First-principles data

Co6TaHfSc4 (I4/mmm, No. 139) by r2SCAN => net moment 0.28 μB per atom